Sc₂RuZn₃ in R3̄m
functional: r2SCAN
total magnetic moment per atom: 0.0 μ_B/atom

antiperovskite K₃OBr
functional: vdW-DF-cx
total magnetic moment per atom: 0.0 μ_B/atom

Pd₂GaSb in P6̄m2
functional: LDA
total magnetic moment per atom: 0.0 μ_B/atom

CuAlTeSe in Pmm2
functional: HSE06
total magnetic moment per atom: 0.0 μ_B/atom

β-SnS
functional: HSE06+D3
total magnetic moment per atom: 0.0 μ_B/atom

LuAgMgS3 in P3m1
functional: r2SCAN
total magnetic moment per atom: 0.0 μ_B/atom

GeB2O5 in P3221
functional: r2SCAN
total magnetic moment per atom: 0.0 μ_B/atom

Li₂SiAs₂ in P4̄m2
functional: r2SCAN
total magnetic moment per atom: 0.0 μ_B/atom

Pd₅HgIn₄ in R3̄m
functional: r2SCAN
total magnetic moment per atom: 0.0 μ_B/atom

AgSc(CO3)2 in R-3
functional: r²SCAN+D4
total magnetic moment per atom: 0.0 μ_B/atom

AgScS₂ in R3m
functional: r2SCAN
total magnetic moment per atom: 0.0 μ_B/atom

Tl₂MnTcCl₆ in C2/m
functional: r²SCAN+rVV10
total magnetic moment per atom: 0.0 μ_B/atom